When In3GaSe4I4 (P1) is calculated with r²SCAN+D3(BJ)-ATM+SOC (remark: doubtful: it includes the strain energy of another functional's geometry), the energy of mixing from GaSeI and InSeI in the C2/m structure is 2.854 meV/atom.